First-principles data

r2SCAN+rVV10 run on hollow-site C adatom dangling bond backed by three Si near the SiO2/4H-SiC interface on the polar faces (model 3), 0.5 Å into the amorphous SiO2 from interface 1, the Si face, (0001), of 4H-SiC against SiO2, total charge 0, reaction: C• + H2 → C-H + H (remark: one path at one site in one model; the same calculation in HSE06 missed its lab check) finished: energy of the transition state relative to the neutral dangling bond alone and H2 in the gas = 0.34 eV, reaction energy from separated reactants to separated products = -0.04 eV